Computed values

Rh₃Al (space group No. 221), lattice fixed to that of Rh₃Ga / PBEsol / resistivity at 300 K: 21.1 μΩ cm
Ir₃Ni (space group No. 187) / PBEsol / resistivity at 300 K: 14.5 μΩ cm
fcc Ir (space group Fm-3m), -0.8% biaxial strain in the (111) plane / r2SCAN / resistivity at 300 K: 4.4 μΩ cm [observed: unstrained Ir (Fm-3m): resistivity 5.3 μΩ cm (298 K, near room temperature)]
aluminum diboride (space group No. 191) / PBEsol (remark: doubtful) / resistivity at 300 K: 3.6 μΩ cm
TaTi₂Mo₃Al₂ (space group No. 5) / PBEsol (remark: doubtful) / resistivity at 300 K: 156.6 μΩ cm
BaInAu2Zn (space group I-4m2) / PBEsol / resistivity at 300 K: 26.6 μΩ cm
TiWCu (space group No. 129), +3.6% biaxial strain parallel to (110), zero out-of-plane strain / r2SCAN / resistivity at 300 K: 19.4 μΩ cm
AgAl₇ (space group No. 69) / r2SCAN / resistivity at 300 K: 5.6 μΩ cm
SrLaAgCu (space group No. 216) / r2SCAN / resistivity at 300 K: 32.6 μΩ cm
VMo (space group No. 221) / r2SCAN / resistivity at 300 K: 5.8 μΩ cm
ordered ScZn₀.₇₅Mg₀.₂₅ (space group No. 166), lattice fixed to that of Sc₄Zn₃Al / PBEsol / resistivity at 300 K: 40.8 μΩ cm
Hf2InN (space group R3m) / PBEsol / resistivity at 300 K: 23.0 μΩ cm
Ni₃AuSn₂ (space group No. 191) / r2SCAN / resistivity at 300 K: 9.6 μΩ cm
CuInSn (space group No. 166) / PBEsol / resistivity at 300 K: 8.1 μΩ cm
NbMoN (space group No. 31) / r2SCAN / resistivity at 300 K: 48.0 μΩ cm
Sc₆Ga₂N (space group No. 225) / r2SCAN / resistivity at 300 K: 74.9 μΩ cm
rock-salt zirconium nitride, +2.4% strain along [001], no Poisson relaxation / r2SCAN / resistivity at 300 K: 16.5 μΩ cm [observed: unstrained ZrN (NaCl type, Fm-3m): resistivity 13.6 μΩ cm (298 K)]
HfNb₂N₃ (space group No. 187) / PBEsol / resistivity at 300 K: 29.7 μΩ cm
RuNiMgGa (space group No. 216) / PBEsol / resistivity at 300 K: 5.7 μΩ cm
KSr2Ca3 (space group P4/mmm) / PBEsol / resistivity at 300 K: 20.2 μΩ cm
LaCaAuAg (space group No. 216) / PBEsol / resistivity at 300 K: 25.9 μΩ cm
LaYPtCu (space group Amm2), on the lattice of LaYPtPd / PBEsol / resistivity at 300 K: 33.2 μΩ cm
TaCuPtPd (space group No. 119) / PBEsol / resistivity at 300 K: 55.8 μΩ cm
RhNi₃Al₄ (space group No. 229) / r2SCAN / resistivity at 300 K: 12.6 μΩ cm
TiMoZn₄ (space group No. 216) / PBEsol / resistivity at 300 K: 41.8 μΩ cm
Zr₂Ta₂Cu (space group No. 139) / PBEsol / resistivity at 300 K: 38.3 μΩ cm
TiCoAl (space group No. 107), -1.5% [001] uniaxial strain / PBEsol / resistivity at 300 K: 42.7 μΩ cm
Ta2NbB4 (space group Immm) / r2SCAN / resistivity at 300 K: 9.4 μΩ cm
ZrAgGe₂ (space group No. 129) / PBEsol / resistivity at 300 K: 27.2 μΩ cm
Hf2PdCu3 (space group P4mm) / PBEsol / resistivity at 300 K: 30.8 μΩ cm
W₂B₃ (space group No. 44) / r2SCAN / resistivity at 300 K: 13.7 μΩ cm
TaGaAs (space group No. 129) / PBEsol / resistivity at 300 K: 21.4 μΩ cm